Crystal & Theory & Remark & Intrinsic activation energy of the surface step, from the adsorbed reactant [eV] \\
\hline
decomposition of adsorbed CCCHCCHCC to adsorbed CCHCCHCC and adsorbed atomic carbon on the Ru(10$\bar{1}$5) surface & optB88-vdW//rev-vdW-DF2 & the same calculation in rev-vdW-DF2 missed its lab check; the barrier may be too low, as DFT didn't follow the whole path & 1.27 \\